* Co3 Ir3 Mo2 (P-6m2), cobalt-site ruthenium (RuCo), 1 in every 9 substituted: DFT (r2SCAN) D(E) averaged from about 0.4 eV below to about 0.4 eV above E$_{F}$ 0.600 states/eV per atom, spin polarisation near the Fermi level -7.40 %, total magnetization of the cell 9.696 Bohr magnetons, largest on-site spin moment 1.539 Bohr magnetons
* B1 Co1 N1 Sc1 (P4/nmm), neutral oxygen at an interstitial site (O$_{\mathrm{i}}$), 32-atom simulation cell: DFT-PBEsol D(E) averaged from about 0.4 eV below to about 0.4 eV above E$_{F}$ 0.335 states/eV per atom
* Al1 Co2 Si1 (Fm-3m), silicon-site arsenic (AsSi), 1 in every 8 substituted: DFT (r2SCAN) D(E) averaged from about 0.4 eV below to about 0.4 eV above E$_{F}$ 0.256 states/eV per atom, spin polarisation near the Fermi level 51.33 %, total magnetization of the cell 10.92 Bohr magnetons, largest on-site spin moment 0.808 Bohr magnetons
* Hf2 Se7 Ta2 Te1 (Pm), selenium-site bismuth (BiSe) (site 5 of 7), 1 in every 14 substituted: rVV10 D(E) averaged from about 0.4 eV below to about 0.4 eV above E$_{F}$ 0.470 states/eV per atom
* Ca1 Fe1 Ir1 P2 (I-4m2), neutral missing phosphorus atom (VP), 25-atom simulation cell: v2-sregTM D(E) averaged from about 0.4 eV below to about 0.4 eV above E$_{F}$ 0.470 states/eV per atom
* Ag2 Au3 (P4/m): TM D(E) averaged from about 0.4 eV below to about 0.4 eV above E$_{F}$ 0.256 states/eV per atom
* In9 Mg2 Sn1 (P4/mmm): optPBE-vdW D(E) averaged from about 0.4 eV below to about 0.4 eV above E$_{F}$ 0.433 states/eV per atom
* Ba2 Pd4 Sc1 Sn3 (P-4m2), neutral scandium-on-palladium antisite defect (ScPd) (site 3 of 3), 30-atom simulation cell: DFT-PBEsol D(E) averaged from about 0.4 eV below to about 0.4 eV above E$_{F}$ 0.660 states/eV per atom
* Al3 Pt2 Y1 (P6/mmm): rev-vdW-DF2 D(E) averaged from about 0.4 eV below to about 0.4 eV above E$_{F}$ 0.397 states/eV per atom
* Al1 Ni1 Sc1 (P31m), aluminum-site germanium (GeAl), 1 in every 9 substituted: HSEsol D(E) averaged from about 0.4 eV below to about 0.4 eV above E$_{F}$ 0.494 states/eV per atom
* SrCa2Ir (Cmcm), neutral Ca-on-Sr antisite, 24-atom cell: SOGGA11 D(E) averaged from about 0.4 eV below to about 0.4 eV above E$_{F}$ 0.539 states/eV per atom
* Zr5TaSb2 (C2/c), As substituting for Sb, 1 in 8: BEEF-vdW D(E) averaged from about 0.4 eV below to about 0.4 eV above E$_{F}$ 0.850 states/eV per atom
* Co6BSi2 (P-62m), neutral B interstitial, 27-atom cell: DFT-PBEsol D(E) averaged from about 0.4 eV below to about 0.4 eV above E$_{F}$ 1.034 states/eV per atom, spin polarisation near the Fermi level -29.98 %, total magnetization of the cell 9.555 Bohr magnetons, largest on-site spin moment 0.881 Bohr magnetons
* Ta2Co6B (Fm-3m), C substituting for B, 1 in 4: DFT (r2SCAN) D(E) averaged from about 0.4 eV below to about 0.4 eV above E$_{F}$ 0.480 states/eV per atom, total magnetization of the cell 3.028 Bohr magnetons, largest on-site spin moment 0.323 Bohr magnetons
* Cr1 Ni3 Pt4 (C2/m), nickel-site lithium (LiNi) (next to 4 Ni and 8 Pt), 1 in every 12 substituted: DFT (r2SCAN) D(E) averaged from about 0.4 eV below to about 0.4 eV above E$_{F}$ 0.897 states/eV per atom, spin polarisation near the Fermi level -21.08 %, total magnetization of the cell 24.23 Bohr magnetons, largest on-site spin moment 2.886 Bohr magnetons
* Mo2 S8 Ta1 Ti1 (P-6m2), sulfur-site selenium (SeS) (site 1 of 4), 12.5% Se doping: hybrid DFT (HSE06) D(E) averaged from about 0.4 eV below to about 0.4 eV above E$_{F}$ 0.206 states/eV per atom
* YPt5Pd2 (Pbam), Au substituting for Pd, 1 in 8: r2SCAN+SOC D(E) averaged from about 0.4 eV below to about 0.4 eV above E$_{F}$ 0.897 states/eV per atom
* Cu2 Ga2 Hf1 Ni2 Ti1 (P-4m2): HISS D(E) averaged from about 0.4 eV below to about 0.4 eV above E$_{F}$ 0.281 states/eV per atom
* Cu3 Ta1 Zn2 (P4/mmm), neutral missing tantalum atom (VTa), 24-atom simulation cell: DFT-PBEsol D(E) averaged from about 0.4 eV below to about 0.4 eV above E$_{F}$ 0.457 states/eV per atom
* Zn4RuO6 (R-3c): v2-sregTM (remark: doubtful) D(E) averaged from about 0.4 eV below to about 0.4 eV above E$_{F}$ 0.289 states/eV per atom
* IrO3 (R-3c), neutral Ir vacancy, 32-atom cell: DFT (LDA) D(E) averaged from about 0.4 eV below to about 0.4 eV above E$_{F}$ 0.483 states/eV per atom
* Sc6AlSn (P4/mmm), Cd substituting for Sn, 1 in 4: HSE12s D(E) averaged from about 0.4 eV below to about 0.4 eV above E$_{F}$ 1.195 states/eV per atom
* In2 S1 Sc2 (R-3m): hybrid DFT (HSE06) D(E) averaged from about 0.4 eV below to about 0.4 eV above E$_{F}$ 0.487 states/eV per atom
* Ga3 Y1 (R-3m), gallium-site cadmium (CdGa) (12-fold site), 1 in every 36 substituted: hybrid DFT (HSE06) D(E) averaged from about 0.4 eV below to about 0.4 eV above E$_{F}$ 0.270 states/eV per atom